First-principles data

the (314) twin boundary in β-Sn / GGA-PBEsol (remark: the same calculation in r2SCAN missed its lab check; a lower structure may exist; may depend on the cell's size; sensitive to the k-points) / grain boundary energy per unit area 0.271 J/m2
B/P co-doped amorphous silica (3 B and 2 P per 14 Si, Si28B6P4O75 supercell), one Kr atom, lowest-energy site in one cell, centered 3.06 Å from the nearest atom of the pristine glass, shortest contact Kr–O 3.18 Å / PBE0-D3(BJ) on r2SCAN+rVV10 geometries (remark: not checked against measurements; the glass is a bond-switching model) / solution energy E_sol (gas-phase reference, negative = bound) -0.25 eV